- COS [R3m], at 1.5 GPa: r²SCAN+D3(BJ) directional harmonic mean hole mass ⟨1/mh*⟩⁻¹ 2.913 m_0
- Ne [Im-3m], P = 2 GPa: rVV10 (remark: doubtful) directional harmonic mean hole mass ⟨1/mh*⟩⁻¹ 3.975 m_0